Calculated properties

r2SCAN+rVV10 gives the etch step (*O)3SiF + CH3F(g) → (*O)2SiF2 + *OCH3 (CH3F breaking the Si-O back bond) on amorphous SiO2 with 4.1 F per nm² (at the Si that starts bonded to F at 1.56, O at 1.61, O at 1.62 and O at 1.64 Å, whose 1.61 Å bond breaks, 1.45 nm² cell) (remark: not checked against measurements; one patch of a glass that a learned potential made; one site of one small amorphous model; other bonds change too; the surface is metastable, as it has a lower form) a reaction energy (from the separated reactants to the product) of 0.54 eV.
optB88-vdW//rev-vdW-DF2 predicts that the surface reaction Ni(cyclo[C(CHCH3)CHCHCHCH])(ads) → Ni(ads) + cyclo[C(CHCH3)CHCHCHCH](ads) on Ni2Al3(10-11) (Al termination) (remark: this method puts whole depositions too far uphill) has a reaction energy (each species adsorbed separately) of 0.52 eV.
r2SCAN+rVV10//rev-vdW-DF2 predicts that SiH3N(CH3)2* → N(CH3)2* + SiH3* on Si/Ti-terminated Ti5Si3(0001) (remark: not checked against measurements; run without spin, with rev-vdW-DF2's change with spin added; the program warned about an electronic state) has a reaction energy (each species adsorbed separately) of -0.51 eV.
optB88-vdW//rev-vdW-DF2 predicts that *AlH(CH2CHCH2) → *Al(CH2CHCH2) + *H on NiAl(100) (Al-terminated) (remark: this method puts whole depositions too far uphill) has a reaction energy (each species adsorbed separately) of -0.11 eV.
optB88-vdW//rev-vdW-DF2 gives the surface step H2O* + Cl* → HCl* + OH* on the Al/Cu-terminated (001) surface of η2-CuAl, indexed with b < c < a (remark: not checked against measurements) a reaction energy (each species adsorbed separately) of 0.74 eV.
HSE06-D3(BJ)//r2SCAN+rVV10 with a CCSD(T) cluster correction predicts that the etch step (*Si)3CH + Br(g) → (*Si)3C• + HBr(g) (Br• taking H) on 4H-SiC(000-1) surface terminated by one H on every topmost C atom (0.98 nm² cell) (remark: not checked against measurements; on the hexagonally stacked one of this polytype's two terraces; without the halogen atom's spin-orbit coupling) has a reaction energy (from the separated reactants to the separated products) of 0.60 eV.
rev-vdW-DF2 on r2SCAN+rVV10 geometries predicts that the reaction Si-CH3 + HBr → Si-Br + CH4 of one molecule with one Si-CH3 bond in hydrogenated amorphous SiC with 42 atomic percent hydrogen (simulated as Si40C44H60) (at one 1.86 Å bond picked as typical, with the attacked Si bonded to 4 C, and the leaving C to 3 H and 1 Si at angles of 107°, 113° and 114° to the bond) (remark: the same calculation in r2SCAN+rVV10 missed its lab check on reaction energies; the glass is a bond-switching model) has a reaction energy (from the free gas and the empty glass, with the by-product removed to the gas, negative if favourable) of -1.18 eV.
rev-vdW-DF2//r2SCAN+rVV10 predicts that the reaction SiH2CH3* + H* → SiH2* + CH4(g) (elimination from an adsorbed fragment; the group's CH3 leaves with the other site's H) at two bonded surface atoms (Ge-SiH2CH3 and Ge-H) on H/Ge(110) surface, H-covered everywhere but the reaction site (1.36 nm² cell) (remark: not checked against measurements) has a reaction energy (to the separated products, at the best site found) of 1.26 eV.